hybrid DFT (HSE06) gives a regular As-As bond near the interface of Al2O3 on As-terminated In0.5Ga0.5As(001) (1.2 Å into the In0.5Ga0.5As from interface 2, the lower As-terminated (001) face of In0.5Ga0.5As against Al2O3, total charge 0, reaction: As-As + H2 → As-H + H-As) (remark: one path at one site in one model; not checked against measurements) a reaction energy of -0.08 eV.
DFT (r2SCAN) predicts that a Si dangling bond (backed by three Si, a centre of the Pb family) near the interface of SiO₂/Si₀.₇₅Ge₀.₂₅(110) strained to Si (0.9 Å into the Si0.75Ge0.25 from interface 1, total charge 0, reaction: Si• + H2 → Si-H + H) (remark: one path at one site in one model; the released atom ends up bonded, not free; the reactants have a lower arrangement; the products have a lower arrangement; the same calculation in HSE06 missed its lab check) has a reaction energy of 0.16 eV.
hybrid DFT (HSE06) gives O vacancy in the vicinity of the a-Al₂O₃/a-HfO₂ interface (0.1 Å into the amorphous Al2O3 from interface 1, total charge 0, reaction: the O vacancy + H2 → 2 H on its cations) (remark: one path at one site in one model; not checked against measurements) a reaction energy of -1.21 eV.
HISS gives a Si dangling bond (backed by two N and one O) near the interface of Si4O5N2 on Si(001) (1.9 Å into the amorphous Si4O5N2 from interface 1, total charge 0, reaction: Si• + H2O → Si-OH + H) (remark: one path at one site in one model; an end point may not be fully relaxed; the path dips below its start; not checked against measurements) a reaction energy of -0.16 eV.
HISS predicts that regular In–O bond near the interface between amorphous InGaZn₄O₇ and amorphous Al₂O₃ on top of it (2.0 Å into the amorphous InGaZn4O7 from interface 2, total charge 0, reaction: In-O + H2O → In-OH + H-O) (remark: one path at one site in one model; not checked against measurements) has a reaction energy of -0.15 eV.
HISS gives a near-interface N dangling bond back-bonded to two Ga and one Al for Si₃N₄ on polar Al₀.₂₅Ga₀.₇₅N faces (0.8 Å into the Al0.25Ga0.75N from interface 2, the N face, (000-1), of Al0.25Ga0.75N against Si3N4, total charge 0, reaction: N• + H2 → N-H + H) (remark: one path at one site in one model; the released atom ends up bonded, not free; not checked against measurements) a reaction energy of -0.47 eV.
DFT (r2SCAN) predicts that a near-interface Ga dangling bond with three N back-bonds at SiO₂/GaN(1-100) (0.7 Å into the GaN from interface 2, total charge 0, reaction: Ga• + H2 → Ga-H + H) (remark: one path at one site in one model; the end was held apart, and is no minimum; not checked against measurements) has a reaction energy of 1.22 eV.
LC-ωPBE predicts that regular Si–O bond near the interface between amorphous SiO₂ and amorphous La₂O₃ on top of it (2.7 Å into the amorphous SiO2 from interface 1, total charge 0, reaction: Si-O + a free H atom → Si• + H-O) (remark: one path at one site in one model; an end point may not be fully relaxed; may include a change elsewhere in the stack; the path dips below its end; not checked against measurements) has a reaction energy of -0.18 eV.
r2SCAN+rVV10 predicts that Si dangling bond (two Si and one O back bonds) near the interface of HfO₂ on Si(001) with a SiO₂ interlayer (0.5 Å into the Si from interface 4, the lower (001) face of Si against SiO2, total charge 0, reaction: among the atoms of Si-H + HF, a step that breaks Si-H, O-H and Hf-F and forms Si-F, Hf-H and H-H) (remark: one path at one site in one model; the start differs between HSE06 and r2SCAN; not checked against measurements) has a reaction energy of -0.96 eV.
RPBE predicts that O vacancy in the vicinity of the a-InGaZn₄O₇/a-HfO₂ interface (0.9 Å into the amorphous InGaZn4O7 from interface 2, total charge 0, reaction: the O vacancy + H2 → 2 H on its cations) (remark: one path at one site in one model; not checked against measurements) has a reaction energy of -0.17 eV.
RPBE gives a regular In-O bond near the interface of amorphous SiO2 on amorphous InGaZnO4 (model 2) (0.4 Å into the amorphous SiO2 from interface 1, total charge 0, reaction: among the atoms of In-O + HCl, a step that breaks In-O, In-O and In-O and forms In-O, In-O, In-Cl and Zn-O) (remark: one path at one site in one model; an end point may not be fully relaxed; may include a change elsewhere in the stack; not checked against measurements) a reaction energy of -0.14 eV.
HISS gives a near-interface N dangling bond back-bonded to two Si and one Ga for Si₃N₄ on polar GaN faces (1.3 Å into the amorphous Si3N4 from interface 1, the Ga face, (0001), of GaN against Si3N4, total charge +1, reaction: N-H + H on an anion → bare N + H2) (remark: one path at one site in one model; the bonds that change differ from those named; the end is hardly a minimum; a lower spin state wasn't relaxed; not checked against measurements) a reaction energy of 5.92 eV.
HISS predicts that V_O near the interfaces of a Hf₀.₅Zr₀.₅O₂/SiO₂ bilayer on Si(001) (0.1 Å into the amorphous SiO2 from interface 2, the first interface of SiO2 with Hf0.5Zr0.5O2, total charge +2, reaction: H in the O vacancy + H on a nearby anion → the vacancy + H2) (remark: one path at one site in one model; not checked against measurements) has a reaction energy of -0.87 eV.
RPBE predicts that a Si dangling bond (backed by two Ge and one O) near the interface of HfO2/SiO2 on Si0.75Ge0.25(001) strained to Si (0.4 Å into the Si0.75Ge0.25 from interface 4, the lower (001) face of Si0.75Ge0.25 against SiO2, total charge 0, reaction: among the atoms of Si-Cl + H2O, a step that breaks Si-Cl and forms Si-O, Hf-Cl and Cl-H) (remark: one path at one site in one model; the reactants have a lower arrangement; not checked against measurements) has a reaction energy of -1.02 eV.
DFT (r2SCAN) gives germanium dangling bond with two Ge neighbors and one O neighbor, near the interface between Ge(001) and Al₂O₃ (0.3 Å into the Ge from interface 2, the lower (001) face of Ge against Al2O3, total charge +1, reaction: among the atoms of Ge-H + H in a bond of the channel, a step that breaks Ge-H, Ge-H, Ge-H and O-Al and forms Ge-H, Ge-Ge and O-H) (remark: one path at one site in one model; not checked against measurements) a reaction energy of -2.06 eV.
r2SCAN+rVV10 predicts that a silicon dangling bond with three oxygen back bonds near the interface between SiO₂ and the polar surfaces of 4H-SiC (4.6 Å into the amorphous SiO2 from interface 1, the Si face, (0001), of 4H-SiC against SiO2, total charge 0, reaction: Si-F + H2O → Si-OH + HF) (remark: one path at one site in one model; not checked against measurements) has a reaction energy of 0.42 eV.